First-principles data

ZB InP, lithium on the indium site (Li_In), defect charge -2, local symmetry Td / r2SCAN / mean Li–P distance over 4 neighbors of the defect Li atom in a 64-site cell with one k-point 2.453 angstrom / net integrated spin magnetization 0 μ_B